DFT results

* KCu2S2 in I4/mmm, ion: Cu, by: vacancy, directions: 1: a learned potential (on structures that it relaxed and DFT didn't) activation energy for Cu vacancy hopping (machine-learned force field) 0.28 eV